Simulation summary

DFT-LDA gives CaF2 in Fm-3m, #225 (strained +2.25% in shear between [110] and [001]) a calculated band gap of 7.3 eV. Measurements on unstrained CaF2 (fluorite, Fm-3m) find a band gap of 12.0 eV.
DFT (r2SCAN) gives GaAgSe2 in P-4m2, #115 (uniaxial strain ∥ [110]: +1.6%) a lattice constant a of 3.966 Å, a lattice constant c of 6.328 Å, a density of 5.599 g/cm³, a mean distance to the nearest neighbour of 2.491 Å, a shortest distance from Ag to its first shell of neighbours of 2.638 Å and a longest distance from Ag to its first shell of neighbours of 2.638 Å. As measured, unstrained GaAgSe2 (chalcopyrite, I-42d) has a density of 5.7 g/cm³ (298 K).
TASK predicts that Al2MgSe2S2 in P2, #3 has a mean electron effective mass of 0.43 m_e.
DFT (r2SCAN) predicts that SnV2 in I4/mmm, #139 has a volume of 16 Å³/atom.